Calculated properties

Sc2F3Br3 (space group R3), atomically thin sheet, 1 layer by PBE+D3(BJ) -> average nearest-neighbor distance ⟨dNN⟩ 2.285 angstrom, thickness d from the bottommost to the topmost atom 2.631 angstrom, lattice parameter along the a axis 6.179 angstrom
Cs2TeCl6 (space group Fm-3m), Mo_{Te}, 1 in 4 by PBE0 -> calculated energy gap between occupied and unoccupied states 2.507 eV, total spin magnetic moment of the cell 2 μ_B, maximum site-projected spin moment 1.675 μ_B
BaCaMg8Y2 (space group P3m1) by PBEsol -> density of electronic states g(E) within roughly 0.4 eV on either side of the Fermi level 0.892 states/eV per atom, enthalpy of mixing ΔH_mix from the P-6m2 end members CaMg4Y and BaMg4Y 2.352 meV atom⁻¹
ordered Ge0.5Si0.5O2 (space group I41md) by MACE-MPA-0 (machine-learned potential) -> average volume per atom 8.9 A^3/atom
KLiAu2S2(010) slab (space group Amm2), 8.8 Å film by PBE (remark: doubtful: the cells may differ in a second way, such as a distortion that only some of them made, so their differences needn't come from the stated change) -> E_vac − E_CBM 2.60 eV
La3Te2S (space group I4/mmm) by r²SCAN+D3(BJ)-ATM -> B0 63 GPa
CuCrS2(11-20) slab (space group R3m), 5.2 Å film by r2SCAN (remark: doubtful: it includes the strain energy of another functional's geometry) -> surface energy γ 0.81 J m⁻²
anti-CdCl2-type Cs2O (space group R-3m) by r2SCAN -> calculated E_gap 1.32 eV [measured: band gap = 2.0 eV]
rhombohedral Sb (space group R-3m), Te_{Sb}, 1 in 32 by MACE-MPA-0 (machine-learned potential) -> ΔE_sub -0.01 eV
CuPt-ordered In0.5Ga0.5P(11-20) slab (space group R3m), 4.0 Å film by HSE06@PBE -> E_vac − E_CBM 3.40 eV
CdO(110) slab (space group F-43m), 10.8 Å film by PBEsol -> E_vac − E_CBM 5.38 eV
TaMoS4 (space group P-6m2) by rev-vdW-DF2 -> density of electronic states g(E) within roughly 0.4 eV on either side of the Fermi level 0.331 states/eV per atom
ordered Al0.75In0.25N (space group P-43m) by r2SCAN -> B0 190 GPa
thortveitite-type Sc2Si2O7(110) slab, 10.3 Å film by PBE -> E_vac − E_CBM 3.11 eV
RbTlSnF6 (space group P3m1), (11-20) surface, 9.3 Å film by PBE -> surface energy γ 0.19 J m⁻²
Ca4HfZr3Te12 (space group P-1) by PBEsol -> formation energy -1.09 eV/atom
RuCuAl4 (space group R-3m), Si_{Al} (10-fold site), 1 in 16 by PBE -> density of electronic states g(E) within roughly 0.4 eV on either side of the Fermi level 0.382 states/eV per atom
Mg2PBr (space group R3m), (11-20) surface, 16.9 Å film by PBE -> calculated smallest direct gap 0.842 eV
MgCdZn4O6 (space group P3m1), neutral O vacancy (site 3 of 6), 36-atom cell by PBEsol -> calculated largest eigenvalue gap in the neighborhood of the Fermi level 0.596 eV, calculated energy gap between occupied and unoccupied states 0.596 eV
FeTeS(010) slab (space group P21/c), 8.9 Å film by PBE (remark: doubtful) -> density of electronic states g(E) within roughly 0.2 eV on either side of the Fermi level 0.677 states/eV per atom
ZnBi2Se4 (space group R-3m) by PBE+D3(BJ) -> calculated smallest direct gap 0.212 eV
rutile SnO2(100) slab, 12.1 Å film by r2SCAN -> E_vac − E_CBM 6.28 eV [measured: SnO2 (rutile, P42/mnm): electron affinity = 4.5 eV (approximate, from conduction band minimum versus vacuum)]
pyrite-type RuTe2, neutral Ru_{Te}, 24-atom cell by r2SCAN -> average outward displacement of the defect's nearest neighbors -0.146 angstrom, max. displacement of host atoms 0.150 angstrom
RbSn2AsBr2 (space group P-6m2), Te_{Br}, 1 in 8 by PBEsol (remark: doubtful: the moment doesn't fit the electron count, so bands are partly filled on this k-mesh) -> total spin magnetic moment of the cell 0.704 μ_B, maximum site-projected spin moment 0.053 μ_B
fcc Cu(001) slab, 10.7 Å film by PBEsol -> surface energy γ 1.84 J m⁻² [measured: Cu (Fm-3m): mean surface energy = 1.67 J/m²]
BaNbMnAs2 (space group I-4m2) by PET-OMat-S (machine-learned potential) -> B0 56 GPa
In2AlAs3 (space group I-4m2), Si substituting for Al, 1 in 5 by PBE -> lattice parameter along the a axis 4.256 angstrom, cell parameter along the c axis 18.17 angstrom, mean distance between the dopant and its 4 nearest neighbours 2.466 angstrom, volumetric strain based on volume per atom 0.563 %
CoAl6(100) slab (space group I4/mmm), 5.6 Å film by PBEsol -> surface energy γ 1.33 J m⁻²
NiCuAl2(100) slab (space group Imm2), 5.5 Å film by PBE (remark: doubtful) -> density of electronic states g(E) within roughly 0.2 eV on either side of the Fermi level 0.302 states/eV per atom
TiNiGeSi(100) slab (space group Pmn21), 7.7 Å film by BLYP -> workfunction 3.80 eV
TaSi5C6 (space group P3m1), P_{C} (site 3 of 6), 1 in 24 by PBE -> lattice parameter along the a axis 3.158 angstrom, cell parameter along the c axis 15.85 angstrom, mean distance between the dopant and its 4 nearest neighbours 2.169 angstrom, volumetric strain based on volume per atom 2.338 %
PtSSe (space group P3m1) by rev-vdW-DF2 -> lattice parameter along the a axis 3.687 angstrom, cell parameter along the c axis 4.894 angstrom, calculated density 8.823 g/cm3, average nearest-neighbor distance ⟨dNN⟩ 2.463 angstrom, average interlayer spacing 4.894 angstrom